[r2SCAN] W_Si at the (112)[1-10] symmetric tilt grain boundary in C11b WSi2, substituting for Si on the boundary plane, one antisite atom per 0.82 nm² (remark: not checked against measurements; the antisite atom relaxes over 1 Å off that site): solute binding energy relative to a substitutional site in bulk WSi2, negative if bound = -2.77 eV
[r2SCAN] Al in place of Si at the WSi2(110) (tetragonal) / TiN(111) (Ti-terminated) coincidence interface, substituting on the most open Si site, one solute atom per 0.71 nm², matched at 4:9 surface cells, rotated by 0.2°, TiN strained by 1.2% and 0.4% (remark: not checked against measurements; an idealized interface, with no sites tried inside the TiN): solute binding energy relative to a substitutional site in bulk WSi2, negative if bound = 0.07 eV
[r2SCAN] C substituting for Si at the coincidence interface of tetragonal WSi2(110) with Si-terminated 3C-SiC(111), one solute atom per 0.71 nm², matched at 4:9 surface cells, rotated by 0.2°, SiC strained by -1.7% and -2.5% (remark: not checked against measurements; an idealized interface, with no sites tried inside the SiC; a lower, rearranged form isn't counted): minimum segregation energy over all sites, relative to a substitutional site in bulk WSi2 (negative if bound) = -1.70 eV